Computed values

With HSE06 ΔSCF on r²SCAN geometries, we obtain for a Ga atom (neighbours O at 1.85, 1.92, 1.92 and 1.95 Å; H at 1.90 Å; nearest metal In at 2.99 Å; 1.9 Å from the defect) at interstitial H (charge -1; as H on metal; nearest metals Ga at 1.9 Å, In at 2.0 Å, Zn at 2.5 Å, In at 3.0 Å and In at 3.1 Å) in amorphous In-Ga-Zn oxide (In:Ga:Zn = 2:1:1) (remark: not checked against measurements; a learned potential made the glass; usually not the lowest form at this charge; without the cell's charged background, about 0.2 eV higher per unit of positive charge) a XPS chemical shift ΔE_b of the Ga 2p level relative to its mean in the defect-free film of 0.08 eV. With rev-vdW-DF2//r²SCAN+rVV10, we obtain for the etch step (*Ge)2(*GeH)SiH + HCl(g) → (*Ge)2SiHCl + *GeH2 (HCl breaking the Si-Ge dimer bond; Ge in place of three of the site's Si neighbours) on silicon (100)-(2×1) with a single hydrogen on each dimer atom (1.18 nm² surface cell) (remark: r2SCAN+rVV10 missed its lab check on barriers) a ΔE‡ relative to the adsorbed state of 1.19 eV, an E_TS relative to the separated reactants of 1.07 eV, a barrier height for the reverse reaction of 1.84 eV and an E_a,overall (largest rise from any state to a later one) of 1.19 eV. With r²SCAN on r²SCAN+rVV10 geometries, we obtain for a Ta atom (in Cl4Ta; bonded to 4 Cl, and to 3 O of the surface) of the adsorbed product of the step O-H* + TaCl5 → O-TaCl4* + HCl on hydroxyl-covered (0001) face of alpha-Al2O3 bearing 15.3 bridged OH groups per square nanometre (surface concentration Γ = 0.73 nm⁻²) (remark: the product may have lower forms) a ground-state q_Bader(Ta) of 2.69 e, an atoms-in-molecules (AIM) charge on Ta with the core vacancy present and its charge counted of 2.42 e and a Bader electron gain ΔN of the adsorbate in response to core ionization (overestimates the transferred charge) of 0.49. With HSE06 on r²SCAN geometries, we obtain for a Zn atom (neighbours O at 1.96, 2.00, 2.02 and 2.06 Å; H at 1.80 Å; nearest metal In at 3.01 Å; 1.8 Å from the defect) at interstitial H (charge 0; as H on metal; nearest metals Zn at 1.7 Å, Zn at 1.8 Å, Zn at 2.9 Å, In at 3.1 Å and Zn at 3.2 Å) in amorphous InZnO_x (In/Zn = 1/2) (remark: a learned potential made the glass; the isotropic part lacks core polarization; this form is never the stable one in HSE06) an isotropic HFCC of ⁶⁷Zn of -40.5 MHz, a ⁶⁷Zn hyperfine coupling A_xx (smallest-magnitude principal value) of -32.6 MHz, an intermediate-magnitude principal value of the ⁶⁷Zn hyperfine tensor of -36.7 MHz and a largest-magnitude principal component of the zinc-67 hyperfine interaction of -52.3 MHz. With r2SCAN, we obtain for a freestanding 0.64-nm-thick (001)-oriented thin film of TiSi2 (Fddd, orthorhombic) (axes a, b, c in increasing length, film of 3 atomic layers with an ordered Cl adsorbate layer of 5.1 atoms per nm² on top, conduction along [1-10] at 300 K) (remark: not checked against measurements) a ballistic conductance per unit width for a Fermi level shift of -0.2 eV of 3.26 G₀/nm, a ballistic conductance per unit width for a Fermi level shift of -0.1 eV of 4.13 G₀/nm, a ballistic conductance per unit width for a Fermi level shift of +0.1 eV of 5.07 G₀/nm and a ballistic conductance per unit width for a Fermi level shift of +0.2 eV of 5.05 G₀/nm. With r2SCAN, we obtain for an indium vacancy (VIn) in bixbyite In2O3 (Ia-3, cubic) (In sublattice position coordinated by 6 O atoms, mean separation 2.19 Å, total spin magnetization 1 μB (charge state 0), 0 μB (charge state -1)) (remark: one charge is never the lowest (negative U); a lower electronic state was found; such barriers missed their lab check, and real ones can be far lower) a ΔE_b for electron capture, q = 0 (classical, from potential energy curves along the configuration coordinate) of 0.17 eV and an electron capture barrier from Marcus theory (initial charge state 0) of 0.12 eV. With HSE06 ΔSCF on r²SCAN+rVV10 geometries, we obtain for an O atom (bonded to C and Si; accepting an H bond from O; one of 3 alike) of intact adsorbed Si(OEt)4 on amorphous InGaZnO4 with 6.9 OH groups/nm² (surface concentration Γ = 0.86 nm⁻²) (remark: its lab check passed, but had no case like this; one small patch, and a learned potential made the glass; the surface is metastable, as it has a lower form; partly dissociated, with a bond stretched by over 18%; a bond of the surface opens) an O 1s core-electron binding energy (CEBE) from the adsorbate-free substrate's vacuum level on a scale anchored to one measured line of 536.10 eV and an O 1s core-level shift with respect to the substrate line of 1.56 eV. Calculations on an O atom (bonded to 2 In and 1 Ga; 3.28 Å from the defect) at interstitial H (charge +1; as a hydroxyl; nearest metals Zn at 2.5 Å, In at 2.5 Å, Zn at 2.7 Å, In at 2.8 Å and Ga at 3.5 Å) in amorphous indium gallium zinc oxide with an atomic ratio of In:Ga:Zn = 3:1:2 with LAK on r²SCAN geometries (remark: such values missed their lab check; a learned potential made the glass; includes a lasting rearrangement of the glass) yield a ¹⁷O NMR quadrupolar coupling parameter C_Q of 5.05 MHz. Calculations on the gas-phase ion-pair formation e⁻ + GaClBr → GaBr⁺ + Cl⁻ + e⁻ with PBE0-D3(BJ)//ωB97X-D3(BJ) (remark: not checked against measurements) yield a 0 K thermochemical limit for the reaction of 8.16 eV. With r²SCAN+rVV10, we obtain for single Y atom on a pristine 2D InSe sheet, one monolayer thick and freestanding (remark: not checked against measurements; a trap on the path costs more to leave) a permeation barrier across the sheet, referenced to the landing site of 1.43 eV. Calculations on the gas-phase reaction Al(CH3CH(CH2)CH3)2(iPr-amd) → Al(CH3CH(CH2)CH3)(iPr-amd)(CH3) + CH3CHCH2 (iPr-amd: N,N'-diisopropylacetamidinate) with r²SCAN-D4//PBE0-D3(BJ) (remark: the same calculation in ωB97M-V missed its lab check on main-group barriers) yield a single-step activation enthalpy at 298 K of 214.1 kJ mol⁻¹. Calculations on the band of the bend of OH bonded to Si (the lower in wavenumber of 2 such; one mode per cell) at the reacting site before the step O-H* + SiPh(OMe)3 → O-SiPh(OMe)2* + MeOH on hydroxylated α-cristobalite SiO2(101) (single silanols, 4.9 OH/nm²) (cell area 1.6 nm²) with PBEsol (remark: not checked against measurements) yield an IR intensity per cell with the field normal to the surface of 110 km/mol. With HSE06, we obtain for Sr and Zr co-doped wurtzite GaN (4.17% and 4.17% of cation sites, respectively) (zero external stress, random alloy modelled by one Ga44Sr2Zr2N48 SQS) (remark: not checked against measurements) a c-axis longitudinal acoustic velocity with piezoelectric stiffening of 7.60 km s⁻¹. Calculations on slip by 1/6[11-2] on the (111) plane in AlP (F-43m, cubic) (slip between the closely spaced atomic planes (glide set)) with r2SCAN (remark: not checked against measurements) yield an unstable stacking fault energy γ_usf with relaxation only normal to the slip plane of 1472 mJ/m², a u_max/u_slip on the γ-line, with relaxation only perpendicular to the slip plane of 0.5, a maximum restoring stress, relaxation along the plane normal only of 21.42 GPa and a GSFE at full slip (normal relaxation only) of 22.2 mJ/m². With PBEsol, we obtain for La-doped wurtzite Al0.75Sc0.25N with La on 8.33% of cation sites ((0001) film, ε_xx = ε_yy = +2%, single SQS cell (Al32Sc12La4N48), single ferroelectric domain) (remark: not checked against measurements) an elastic tensor component C11 of 240 GPa, an elastic tensor component C12 of 123 GPa, an elastic tensor component C13 of 117 GPa, an elastic tensor component C33 of 176 GPa and an elastic tensor component C44 of 88 GPa. With r²SCAN+rVV10, we obtain for Sr and Ti co-doped wurtzite GaN (8.33% and 8.33% of cation sites, respectively) (zero external stress, random alloy modelled by one Ga40Sr4Ti4N48 SQS) a density ρ of 5.772 g cm⁻³, an effective polar phonon frequency (⊥ c) of 512 cm-1 and an effective IR-active phonon frequency for E ∥ c of 468 cm-1. With DD-r²SCAN, we obtain for substitutional magnesium on the aluminum site complexed with the hydrogen interstitial (Mg_Al–H_i) in wurtzite AlN (P63mc, hexagonal) (most stable geometry for each charge state) (remark: not checked against measurements) a defect relaxation volume in charge state +1 at E_F = E_VBM of 7.5 Å3, a relaxation volume in charge state +1 with the Fermi level at the conduction band minimum of 14.5 Å3, a dE_f/dε_∥ ((001) biaxial strain, tension positive, charge state +1, E_F = E_VBM) of -101 meV/%, a lowest slope of formation energy vs. tensile strain among defect orientations, uniaxial stress along [100], charge +1, Fermi level at the valence band maximum of -62 meV/% and a max. dE_f/dε over orientations (uniaxial stress ∥ [100], tensile ε > 0, q = +1, E_F = E_VBM) of -23 meV/%. With r²SCAN on r²SCAN+rVV10 geometries, we obtain for a surface Ru atom (bonded to 6 Al and 4 Ru, and to Br of the adsorbate; 0.1 Å above the adsorbate-free surface's top heavy atom; one of 5 alike) beside reacted TiBr4 (split into Br3Ti (on Al and Ru) and Br (on Ru)) on clean (110) surface of RuAl (surface concentration Γ = 1.00 nm⁻²) (remark: other products may be lower) a ground-state q_Bader(Ru) of -1.60 e, an atoms-in-molecules (AIM) charge on Ru with the core vacancy present and its charge counted of -1.44 e and a peak-to-peak variation of the initial-state ruthenium 3d5/2 shift among like atoms of 0.14 eV. With optB88-vdW//rev-vdW-DF2, we obtain for CH3NC(CH3)NCO adsorbed on Cu(111) (remark: the same calculation in rev-vdW-DF2 missed its lab check on binding energies) a harmonic Gibbs free energy of adsorption at 10 Pa and 200 °C of 0.14 eV, a harmonic Gibbs free energy of adsorption at 10 Pa and 300 °C of 0.43 eV and a harmonic Gibbs free energy of adsorption at 10 Pa and 400 °C of 0.72 eV. Calculations on the reaction [C5H7O2]* + MoO2Cl2 → Cl* + [C5H7O2]MoO2Cl* at a full inhibitor layer of acetylacetone (enol) (bound by Hacac + OH* → C5H7O2* + H2O; 3.0 per nm²), less one molecule per cell, on hydroxylated ZrO2(-111) in the monoclinic phase, with 4.5 bridging OH/nm² (A = 1.33 nm², P = 10 Pa) with transition-state theory on rev-vdW-DF2//r²SCAN+rVV10 (remark: not checked against measurements; the reference layer relaxed to a lower form; with estimated vibrations) yield a log10 k_fwd (k_fwd in s⁻¹, adsorbed reactant) at 400 °C of 4.6. Calculations on a free-standing (001) film of 2 cation layers cut from tetragonal (P42/nmc) HfO2 (indexed on a 3.6 × 3.6 × 5.2 Å cell, bare, held to its symmetry) with HSE06 on r²SCAN+rVV10 geometries (remark: not checked against measurements; keeps its phase only while its symmetry is held) yield an E_surf (mean of both faces) of 1.22 J/m², a ΔE vs. bulk monoclinic (P21/c) of 1121.4 meV per cation and a magnitude of the vacuum-level step across the film of 0.00 eV. Calculations on substitutional molybdenum on the gallium site (MoGa) in GaSb-I with r²SCAN+rVV10 (remark: the spin is unsure) yield a number of unpaired electrons (q = +1) of 2, a number of unpaired electrons (q = 0) of 3, a local magnetic moment on the Mo atom in charge state +1, within its PAW sphere of 1.90 μ_B and a local magnetic moment on the Mo atom in charge state 0, within its PAW sphere of 2.35 μ_B. Calculations on complex of one Al atom on an W site and one W vacancy in Al5W (P6322, hexagonal) with r2SCAN (remark: this method missed its lab check on diffusion in compounds; its lowest form is Al vacancy plus 2 × Al on W's site; uses lower magnetic states in which it wasn't relaxed) yield an effective energy of formation of the defect at 300 °C, stoichiometric crystal of 3.16 eV. With HSE06 ΔSCF on r²SCAN geometries, we obtain for an O atom (neighbours Ga at 1.88 Å (which has 5 O), Zn at 2.02 Å (5 O), In at 2.21 Å (6 O), In at 2.38 Å (4 O); 3.44 Å from the defect) at an O vacancy (charge 0; the missing O was bonded to 1 In, 1 Ga and 2 Zn; nearest metals Zn at 1.7 Å, In at 1.7 Å, Ga at 2.0 Å, Zn at 2.4 Å and Zn at 3.5 Å) in amorphous In-Ga-Zn oxide (In:Ga:Zn = 2:1:3) (remark: not checked against measurements; a learned potential made the glass; it may ionize in a larger cell; includes a lasting rearrangement of the glass) a XPS chemical shift ΔE_b of the O 1s level relative to its mean in the defect-free film of -0.44 eV.